{"compound": "CaSn", "space_group": "Cmcm, no. 63", "method": "PET-OMAD-S (machine-learned potential)", "V/N [Å3/atom]": 29}